Crystal; Space group; Theory; Band centre from the valence band top (filled shells, S 3p) [eV]
monoclinic Cs3GeS3; C2/m; r2SCAN+rVV10; -1.51